DFT results

When the recoil ejection of SiH3 from the surface of Si(111), with one H on each top Si atom, then modified (added H: 6.9 per nm²) (SiH₃ group with 1 Si–Si back-bond and its Si at 0.68 Å below the outermost atom, launched as a whole with 3.853 eV along the outward normal, 1.15 nm² surface cell, T = 0 K, single trajectory) is calculated with r2SCAN molecular dynamics, the kinetic energy of the SiH3 along the normal (at 12.41 fs) is 3.04 eV, the kinetic energy of the SiH3 along the normal (at 24.79 fs) is 2.06 eV, the kinetic energy of the SiH3 along the normal (at 40.15 fs) is 1.21 eV, the kinetic energy of the SiH3 along the normal (at 59.95 fs) is 0.65 eV and the kinetic energy of the SiH3 along the normal (at 88.55 fs) is 0.36 eV. When interstitial K in zinc-blende AlAs (F-43m) (in the growth that favours it most, with chemical potentials relative to the elements of -0.69 eV for K) is calculated with r2SCAN with HSE06 band edges + a hydrogenic model with r2SCAN's band mass (remark: a lower state may be missing; not checked against measurements), the formation energy with Fermi level at valence band top (charge 0) is 4.39 eV. When Sn_Zn in B4 ZnO (most stable configuration of each charge state) is calculated with HSEsol (remark: not checked against measurements), the lowest principal value of the elastic dipole (positive if it expands the crystal) (charge +2, Fermi level at the valence band top) is 8.8 eV, the middle principal value of the elastic dipole (positive if it expands the crystal) (charge +2, Fermi level at the valence band top) is 12.9 eV and the highest principal value of the elastic dipole (positive if it expands the crystal) (charge +2, Fermi level at the valence band top) is 12.9 eV. We ran DFT (r2SCAN) on an O vacancy holding one H in amorphous In-Zn oxide (In:Zn = 1:3) (charge -1, with H bonded to Zn at 1.60 Å, Zn at 1.70 Å, and 2.17 Å from the nearest O) (remark: a learned potential made the glass; this method's wavenumbers just missed their lab check) and found that its highest harmonic wavenumber of H is 1666 cm-1 and its Bader charge of H is -0.39 e. We ran ωB97M-V//ωB97X-D3(BJ) on gaseous SiCl2(OEt) (name: dichloro(ethoxo)silicon) and found that its Si 3p share of the extra electron's orbital in the relaxed anion is 33 %, its Si 3s share of the extra electron's orbital in the relaxed anion is 33 %, its Cl 3p share of the extra electron's orbital in the relaxed anion is 27 % and its root-mean-square radius of the extra electron's orbital in the relaxed anion is 1.9 Å. We ran ωB97M(2)//PBE0-D3(BJ) on the gas-phase reaction GaBr3(C2H4) → GaBr3 + C2H4 (remark: this method missed its lab check; a ligand is only loosely held) and found that its bond dissociation enthalpy at 298 K is 37.5 kJ/mol. We ran hybrid DFT (HSE06) on a vacant O site with 2 N occupying 2 adjacent O sites, near the amorphous Al₂O₃/amorphous InGaZnO₄ interface (2.4 Å into the a-InGaZnO₄ from interface 1) (remark: one site in one model; shallow levels aren't counted; a nearby site is lower; a lower state of another sort isn't counted; the defect moves or rebonds away from this site; includes a wider rearrangement of the stack) and found that its stable charge with the Fermi level at the VBM of amorphous InGaZnO4 is 4 e and its stable charge with the Fermi level at the CBM of amorphous InGaZnO4 is 0.00 e. We ran ωB97M-V//ωB97X-D3(BJ) on the gas-phase dissociation Hnacnac → nacnac + H (parent molecule: N,N'-dimethyl-2,4-pentanediimine (enamine), nacnac: the neutral radical of the N,N'-dimethyl-2,4-pentanediiminato ligand) (remark: not checked against measurements) and found that its bond dissociation energy at 0 K is 3.87 eV. We ran r2SCAN-D4/SMD//B3LYP-D4 on Sc–O bond cleavage in Sc(OH)F(H₂O)-OSc(OH)₂(H₂O) (a cluster model of Sc₂O₃) by OH⁻ in aqueous solution (explicit solvation by 3 extra waters, 1 molar etchant, hydrolytic mechanism) (remark: this method missed its lab check; the metal has fewer neighbors than in many solids, so may react far more easily than its film; the metal may hold too few waters; ωB97M-V's barriers on metals are below measured ones; forms with a further bridge, which can be much lower, were left out) and found that its Gibbs energy barrier at 25 °C (largest rise from the reactants or any minimum reached first) is 38.1 kJ/mol and its log10 of the Eyring rate per bond in s⁻¹ (25 °C, 1 mol/L of etchant) is 6.1. When ion-pair production in the gas phase (e + Pt(CO)₂(NH₃) → NH₃⁺ + Pt(CO)₂⁻ + e) is calculated with B2GP-PLYP-D3(BJ)//ωB97X-D3(BJ) (remark: not checked against measurements), the thermochemical threshold energy at 0 K is 9.67 eV. We ran LAK on r2SCAN geometries on an O atom (bonded to 1 In, 1 Ga and 1 Zn at 1.81 to 2.08 Å) in amorphous In-Ga-Zn oxide (In:Ga:Zn = 4:1:1) (defect-free, quenched sample 2) (remark: such values missed their lab check; a learned potential made the glass) and found that its quadrupole coupling C_Q of ¹⁷O is 4.63 MHz. We ran DFT (r2SCAN) on the F-43m phase of SiGe with B-for-Si substitution at 6.25% of the Si positions (doping level 1.5×10²¹ cm⁻³) (long-range-ordered alloy, periodic impurities in the neutral charge state, lattice vectors from r2SCAN before doping, defect point group -43m) (remark: not checked against measurements) and found that its mean nearest-neighbor distance of B is 2.155 Å, its displacement of B from the lattice site is 0.00 Å and its mean nearest-neighbor distance of the replaced atom in the undoped host is 2.402 Å. When ZrCl₄ on the pristine bixbyite In₂O₃ (111) surface (non-dissociative adsorption, θ = 0.56 nm⁻²) is calculated with rev-vdW-DF2//r2SCAN+rVV10 (remark: not checked against measurements; partly dissociated, with a bond stretched by over 18%; at best metastable, as a reacted form is lower in r2SCAN+rVV10), the adsorption energy (negative if bound) is -2.38 eV. We ran transition-state theory on rev-vdW-DF2//r2SCAN+rVV10 on the reaction EtOH → OEt* + H* (by O-H scission, with the H going to the surface's N; EtOH = ethanol) on bare TiN(100) (1.16 nm² cell, gas at 10 Pa) (remark: this method missed its lab check on sticking probabilities; the product can fall back, so it assumes a further step that takes 1 s) and found that its log10 of the net rate per site in s⁻¹, ignoring competing reactions (150 °C) is -4.9, its log10 of the net rate per site in s⁻¹, ignoring competing reactions (250 °C) is -6.3, its log10 of the net rate per site in s⁻¹, ignoring competing reactions (350 °C) is -7.3 and its log10 of the net rate per site in s⁻¹, ignoring competing reactions (450 °C) is -8.0. When an isolated pair of neutral Ca and Ag atoms (lowest electronic state found, relative to the separate atoms) is calculated with scalar-relativistic PBE0 (remark: not checked against measurements), the interaction energy (1.2 Å apart) is 53.99 eV, the interaction energy (1.3 Å apart) is 35.70 eV, the interaction energy (1.4 Å apart) is 23.68 eV, the interaction energy (1.5 Å apart) is 15.74 eV, the interaction energy (1.6 Å apart) is 10.39 eV and the interaction energy (1.8 Å apart) is 4.379 eV. We ran DFT (r2SCAN) on interstitial N paired with Cu substituting for Al in Al (Fm-3m, #225) (supercell of 108 sites, pair distance 4.36 Å, 1 shared host neighbour, N with 4 neighbouring Al) and found that its shortest N-Al distance is 1.85 Å. We ran PBEsol on r2SCAN+rVV10 geometries on an unsupported 6-cation-layer (001) slab cleaved from ferroelectric o-HfO₂ (Pca21) (26 Å² surface cell, each face with 2 O replaced at 2 F per O, polar along [001], faces identified by polarization as cut) (remark: not checked against measurements) and found that its energy of the crystal that it was cut from relative to the bulk monoclinic (P21/c) phase is 60.0 meV per cation. When KNbO₃ perovskite (T = 0 K, single domain, constant-strain conditions, stress-free R3m geometry, pseudo-cubic c ≥ b ≥ a) is calculated with DFT (PBEsol) (remark: the same calculation in r2SCAN+rVV10 missed its lab check; the cell is polar, so this may be a frozen ferroelectric's response; one mode may be slightly unstable), the static permittivity along a is 45.0, the static permittivity along b is 45.7 and the static permittivity along c is 45.7. When complex of one Co atom on an Si site and one Si vacancy in CoSi₂ (Fm-3m, #225) is calculated with DFT (r2SCAN) (remark: this method missed its lab check on diffusion in compounds; its lowest form is 2 × Si vacancy plus Co interstitial; a lower path may exist), the migration barrier is 1.59 eV, the activation energy of diffusion, formation plus migration (stoichiometric crystal at 300 °C) is 6.16 eV and the saddle-point energy relative to the unreconstructed defect is 1.55 eV. When TiO₂:Al (rutile, 2 Al_Ti + 1 V_O in 16 f.u.) (lowest arrangement found, (110) film strained 50% of the way to the lattice of RuO2, space group Cm, the ideal rutile cell's axes a ≤ b, single domain at 0 K and fixed strain) is calculated with r2SCAN+rVV10 with PBEsol's Born charges and ε∞ (remark: this method missed its lab check; the rutile cell can't hold a distortion that may lower it; for one orientation of the dopants; the cell is polar, so this may be a frozen ferroelectric's response; r2SCAN+rVV10 missed a lab check of how strain shifts anatase's soft mode; undoped rutile TiO2 comes out much too soft), the polarization induced by 1 MV/cm (normal to the film, in the softer sense) is 8.53 μC/cm² and the energy density stored at 1 MV/cm (normal to the film, in the softer sense) is 4.27 J/cm³. When Sr-doped antipolar orthorhombic Pbca HfO₂ with 3.12% Sr on the cation sites and 1.56% charge-compensating O vacancies on the O sites (epitaxially strained to the (111) plane of the polar phase at -2% biaxial strain, in its own lowest-energy orientation, single Hf₃₁SrO₆₃ SQS) is calculated with r2SCAN+rVV10 (remark: not checked against measurements), the energy relative to the polar Pca21 film is -28.1 meV per formula unit. We ran r2SCAN+rVV10 on a Si atom (bonded to 3 H, and to 2 Mo of the surface) of intact adsorbed Si2H6 on Mo(110), with half a layer of O in threefold hollows (2×1) (coverage 0.89 per nm²) (remark: partly dissociated, with a bond stretched by over 18%) and found that its shortest bond length Si-H is 1.49 Å, its longest bond length Si-H is 1.66 Å, its shortest bond length Si-Mo (to the surface) is 2.59 Å, its longest bond length Si-Mo (to the surface) is 2.63 Å and its height above the adsorbate-free surface's top heavy atom is 1.2 Å. We ran r2SCAN + defect scattering theory on Oᵢ in VSi₂ (P6₂22, #180) (remark: not checked against measurements; only the initial slope, as a whole at.% may add far less) and found that its residual resistivity in the dilute limit (averaged over directions) is 49.3 μΩ cm per at.%, its residual resistivity in the dilute limit (along a) is 56.9 μΩ cm per at.% and its residual resistivity in the dilute limit (along c) is 34.0 μΩ cm per at.%. We ran r2SCAN ΔSCF on r2SCAN+rVV10 geometries on a C atom (in C6H19N2Si, which has no bond to the surface; bonded to 3 H and Si; C-Si 1.85 Å) of reacted SiMe2(NMe2)2 (turned into C6H19N2Si (with H from the slab, with no bond to the surface)) on hydroxylated anatase TiO2(001), with 4.7 terminal OH per nm² (coverage 0.78 per nm²) (remark: its lab check passed, but had no case like this; the real surface's full reconstruction is left out; other products may be lower) and found that its core-level C 1s binding energy (from the vacuum level of the adsorbate-free surface, calibrated to one measured line) is 290.45 eV. When the third intermediate in the aqueous cleavage of the Si-N bond of Si(OSiH3)2(NH2)-NHSiH3 (a cluster model of silicon oxynitride) by HF (3 further explicit waters, etchant at 1 mol/L, associative path; at this point: adduct) is calculated with ωB97M-V/SMD//B3LYP-D4, the Si-N Wiberg bond order (bond to the leaving group) is 0.43, the intrinsic atomic orbital charge on the central Si is 1.82 e, the intrinsic atomic orbital charge on the leaving N is -0.93 e and the Si-F Wiberg bond order (new bond) is 0.49. We ran HSE06-D3(BJ)//r2SCAN+rVV10 on (cyclopentadienyl)tris(dimethylamido)zirconium adsorbed on amorphous Si3N4 with 4.3 NH2 and 4.3 NH per nm² (1.16 nm² cell) (remark: not checked against measurements; one patch of a glass that a learned potential made; the slab has a lower form) and found that its molecular adsorption energy (negative if bound) is -1.22 eV. When an O atom (of a hydroxyl; neighbours Ga at 1.89 Å (which has 4 O), Zn at 2.00 Å (4 O); H at 0.969 Å; 0.97 Å from the defect) at interstitial H (charge +1; as a hydroxyl; nearest metals Ga at 2.4 Å, Zn at 2.4 Å, Ga at 2.6 Å, In at 2.9 Å and Ga at 3.1 Å) in a-InGaZnO (In:Ga:Zn = 1:3:6) (1 eV broadening applied, energy calibrant: measured ZnO peak) is calculated with r2SCAN with half a core hole (remark: not checked against measurements; a learned potential made the glass), the peak cross-section of the O K-edge absorption (1st of 2 peaks) is 1.10 Mb and the peak cross-section of the O K-edge absorption (2nd of 2 peaks) is 1.47 Mb. When N on C's site with added H near the interface of SiO2 on 4H-SiC(11-20) (2.4 Å on the 4H-SiC side of interface 1) is calculated with hybrid DFT (HSE06) (remark: one site in one model; the passivant doesn't stay bonded at the defect), the net spin moment (charge state 0) is 0.00 μB. We ran scalar-relativistic r2SCAN on a two-atom system of uncharged Si and Ru in free space (lowest of the calculated electronic states) and found that its highest occupied orbital energy (1.8 Å apart) is -4.53 eV and its highest occupied orbital energy (2 Å apart) is -4.43 eV. When bismuth-doped ZrO₂ in the polar Pca2_1 phase, Bi on 18.8% of cation sites with compensating V_O on 4.69% of O sites (σ = 0, single SQS configuration, Zr₂₆Bi₆O₆₁) is calculated with DFT (r2SCAN) (remark: not checked against measurements; a more distorted form of the stress-free polar phase is lower), the mean optical permittivity is 5.25. When Ag on W(100) in pseudomorphic registry (3 ML thick) is calculated with r2SCAN+rVV10 (remark: the slab's magnetism may be an artefact), the work function is 4.17 eV, the shortest distance from the first layer to substrate W is 2.86 Å, the Bader charge per atom of the first layer is -0.26 e, the magnitude of the top layer's Hirshfeld spin moment per atom is 0.00 μB and the top layer's d-band centre relative to the Fermi level is -4.15 eV. When CH3CH2CHC adsorbed on Ru(10-11) is calculated with RPBE//rev-vdW-DF2 (remark: the same calculation in rev-vdW-DF2 missed its lab check), the formation energy (against CH4(g) and H2(g)) is 3.47 eV.